[r²SCAN+rVV10] P63/mcm Zr5Ge3(0001) on R-3m La2GeI2(0001) (remark: this method failed a lab check: work of separation): work of interfacial separation = 1.10 J/m²
[r²SCAN+rVV10] Im-3m Fe(100) on F-43m CdTe(100): minimum atom–atom distance between film and substrate = 2.67 Å, interface dipole (ID) = -1.78 eV
[r²SCAN+rVV10 with HSE06 band edges] BaO (100) [Fm-3m]/GeO2 (100) [P4_2/mnm] heterojunction: valence band step from GeO2 to BaO = 3.45 eV, conduction band step from GeO2 to BaO = 2.93 eV
[r²SCAN+rVV10 with HSE06 band edges] MgO (100) [Fm-3m]/Sr2ZnN2 (001) [I4/mmm] heterojunction: valence band step from Sr2ZnN2 to MgO = -3.27 eV, conduction band step from Sr2ZnN2 to MgO = 1.80 eV